Computed values

At the r²SCAN+rVV10 level, tetrakis(dimethylamido)hafnium adsorbed on a full inhibitor layer of bis(dimethylamino)dimethylsilane (bound by SiMe2(NMe2)2 + H* → SiC4H12N* + C2H7N; 0.7 per nm²) on methylated a-SiO₂ slab modeling SiOCH, bearing 2.8 Si-CH₃ groups and 1.4 OH groups per nm² (A = 1.45 nm² per cell) (remark: one patch of a glass that a learned potential made; the slab may have a lower form) shows a d(H_ads–O_surf), shortest of 2.29 angstrom, a precursor Hf height above the top non-hydrogen atom of the undisturbed layer of -0.3 angstrom and a Bader net charge of the adsorbate of 0.03 e.